{"compound": "a-SiO2 with 4.1 surface OH sites per nm²", "system": "etch step (*O)2SiCl2 + HCl(g) + H2O(g) → (*O)SiCl3 + *OH + H2O(g) (HCl breaking the Si-O back bond, with H2O as the proton's relay; once the site has reacted with 1 HCl), cleavage of the 1.61 Å bond of the Si initially coordinated by O at 1.60 and 1.61 Å and Cl at 2.02 and 2.04 Å, cell area 1.45 nm²", "method": "r2SCAN+rVV10", "remark": "this method missed its lab check on barriers; a proton is already shared or passed in the adsorbed state; one patch of a glass that a learned potential made; one site of one small amorphous model; the surface is metastable, as it has a lower form", "Ea (from the adsorbed state) [eV]": 0.96, "overall energy barrier (largest increase from any state to a subsequent one, including desorption) [eV]": 1.13}